Computed values

r²SCAN+rVV10 gives Ga2AlSb3 (No. 119) (temp. 300 K) a lattice thermal conductivity (a) of 40 W/(m K), a lattice thermal conductivity (b) of 40 W/(m K) and a lattice thermal conductivity (c) of 29 W/(m K). HSE06+SOC gives Cu2ZnSnSeS3 (P1) a undoped Seebeck coefficient (600 K) of -570 μV/K and a undoped Seebeck coefficient (900 K) of -343 μV/K. r²SCAN+SOC predicts that BaSrAs2 (No. 189) (remark: The undoped crystal's own electrons and holes change the coefficient by 10 μV/K or more up to 10¹⁸ per cm³ at 600 K and up to 10¹⁹ at 900 K, and the second set's often at heavier doping and lower temperature too. Those values, of which some even have their sign reversed, hang on the gap, and on giving electrons and holes the same relaxation time. r2SCAN usually makes a gap too narrow. HSE06 gives these bands a gap of 0.82 eV) has a undoped Seebeck coefficient with scattering by density of states (300 K) of -521 μV/K, a undoped Seebeck coefficient with scattering by density of states (600 K) of -239 μV/K and a undoped Seebeck coefficient with scattering by density of states (900 K) of -205 μV/K. HSE06+SOC gives p-type conduction in SrMg2Bi2 (No. 164) a Seebeck coefficient at 300 K (doping 1e+18 per cm³) of 384 μV/K, a Seebeck coefficient at 300 K (doping 1e+19 per cm³) of 196 μV/K and a Seebeck coefficient at 300 K (doping 1e+20 per cm³) of 61 μV/K. HSE06+SOC predicts that p-type conduction in Sr3AlAs3 (No. 64) has a Seebeck coefficient at 900 K (doping 1e+18 per cm³) of 696 μV/K, a Seebeck coefficient at 900 K (doping 1e+19 per cm³) of 499 μV/K, a Seebeck coefficient at 900 K (doping 1e+20 per cm³) of 304 μV/K and a Seebeck coefficient at 900 K (doping 1e+21 per cm³) of 131 μV/K. r²SCAN gives La4N2Se2S (C2/m) a strongest infrared line of 498 cm-1, a strongest infrared line's intensity of 3036 km/mol, a total infrared intensity of 9365 km/mol and a highest polar longitudinal frequency of 599 cm-1. r²SCAN gives CaGa2O4 (Ama2) an energy above hull of 53 meV/atom, a cohesive energy of 5.14 eV/atom and a density of 4.23 g/cm³. r²SCAN+rVV10 predicts that K3P (potassium phosphide) (No. 194) (remark: without LO-TO splitting) has a top optical phonon of 180 cm-1. PBEsol+SOC gives Ta5Sb4 (No. 87) a resistivity rise at 300 K of 0.35 % per K, a resistivity at 77 K of 9.4 μΩ cm, a resistivity of 8nm wire along best of three axes at 300 K of 66 μΩ cm, a current weighted mean free path at 300 K of 6.2 nm, a Drude lifetime at 300 K of 15 fs and an electronic thermal conductivity by Wiedemann Franz at 300 K of 14 W/(m K). r²SCAN predicts that Ba2BiO4 (C2) (remark: signs depend on the cell's orientation) has a piezoelectric strain coefficient (d14) of 1.1 pC/N, a piezoelectric strain coefficient (d16) of -1.4 pC/N, a piezoelectric strain coefficient (d21) of 0.7 pC/N, a piezoelectric strain coefficient (d22) of -2.7 pC/N, a piezoelectric strain coefficient (d23) of 1.1 pC/N and a piezoelectric strain coefficient (d25) of -0.8 pC/N. HSE06+SOC predicts that Cu3SbS4 (Pmn21) has a undoped carriers of each sign (300 K) of 5.5e+14 per cm³, a undoped carriers of each sign (600 K) of 2.1e+17 per cm³ and a undoped carriers of each sign (900 K) of 2.8e+18 per cm³. r²SCAN+SOC predicts that p-type conduction in Hg2GeSiAs4 (No. 82) (remark: The undoped crystal's own electrons and holes change the coefficient by 10 μV/K or more up to 10¹⁹ per cm³ at 300 K, up to 10¹⁹ at 600 K and up to 10²⁰ at 900 K, and the second set's often at heavier doping and lower temperature too. Those values, of which some even have their sign reversed, hang on the gap, and on giving electrons and holes the same relaxation time. r2SCAN usually makes a gap too narrow) has a Seebeck coefficient at 600 K (doping 1e+18 per cm³) of -25 μV/K, a Seebeck coefficient at 600 K (doping 1e+19 per cm³) of 123 μV/K, a Seebeck coefficient at 600 K (doping 1e+20 per cm³) of 166 μV/K and a Seebeck coefficient at 600 K (doping 1e+21 per cm³) of 76 μV/K. r²SCAN+SOC predicts that p-type conduction in BaCaMgAs2 (No. 36) (remark: The undoped crystal's own electrons and holes change the coefficient by 10 μV/K or more up to 10¹⁸ per cm³ at 900 K, and the second set's often at heavier doping and lower temperature too. Those values hang on the gap, and on giving electrons and holes the same relaxation time. r2SCAN usually makes a gap too narrow. HSE06 gives these bands a gap of 1.19 eV) has a highest power factor over relaxation time (300 K) of 3.6 ×10¹⁰ W/(m K² s), a highest power factor over relaxation time (600 K) of 11 ×10¹⁰ W/(m K² s) and a highest power factor over relaxation time (900 K) of 20 ×10¹⁰ W/(m K² s). HSE06+SOC gives CB electrons in Pt5InAs (No. 123) a Seebeck coefficient at 300 K (doping 1e+18 per cm³) of -2 μV/K, a Seebeck coefficient at 300 K (doping 1e+19 per cm³) of -2 μV/K, a Seebeck coefficient at 300 K (doping 1e+20 per cm³) of -2 μV/K and a Seebeck coefficient at 300 K (doping 1e+21 per cm³) of -5 μV/K. r²SCAN predicts that Mg3N2 (P63/mmc) (at 300 K) has a lattice thermal conductivity within one 100 nm grain (a) of 7.2 W/(m K), a lattice thermal conductivity within one 100 nm grain (b) of 7.2 W/(m K) and a lattice thermal conductivity within one 100 nm grain (c) of 10 W/(m K). r²SCAN+rVV10 predicts that BaCa3Te4 (No. 194) (remark: without LO-TO splitting) has a top optical phonon of 219 cm-1.